[r2SCAN+rVV10] PtTcP8F24 (P-43m) (remark: the magnetic order is undecided): maximum atomic magnetic moment μ_max = 0.93 Bohr magnetons, magnetisation μ0M = 0.07 T
[r²SCAN] Fe2Sb (R-3m) (remark: the magnetic order is undecided): maximum atomic magnetic moment μ_max = 2.78 Bohr magnetons, magnetisation μ0M = 1.31 T, abs((N_↑ − N_↓)/(N_↑ + N_↓)) at EF = 14 %, min(E_non-FM) − EFM = 2.9 meV per magnetic atom